According to PBEsol+U+V (U and V by linear response), ZnV$_{3}$O$_{8}$ (Iba2) (element: V) has a largest moment of an atom by PBEsol+U+V of 0.73 μB.

According to PBEsol+U+V (U and V by linear response), LiMn$_{11}$Ge$_{11}$O$_{32}$(CO$_{4}$) (P1) (element: Mn) has a largest moment of an atom by PBEsol+U+V of 4.22 μB.

At the PBEsol+U+V (U and V by linear response) level, YNiWO6 (Pna21) (element: Ni) shows a largest moment of an atom by PBEsol+U+V of 1.32 μB.